Calculated properties

Calculations on Cs1 I2 in C2/m with PBEsol (remark: without LO-TO splitting) yield an ω_max(Γ) of 159 1/cm.

With PBEsol, we obtain for Bi1 Mg4 N6 Sb1 in Cm (remark: doubtful) a mean electronic dielectric constant ε∞ of 6.610 and a directionally averaged long-wavelength refractive index of 2.571.

With Stillinger-Weber (force field), we obtain for Cd1 Hg4 S1 Se1 Te3 in Cm a K0 of 48 GPa.

Calculations on Ge1 O6 Si1 Sn1 in P312 (-3% (0001) biaxial strain) with HSE06 yield a computed electronic band gap of 4.82 eV.